Calculated properties

r²SCAN gives CoTa3B4 [Pnma, #62] a cell volume per atom of 10.5 Å^3/atom.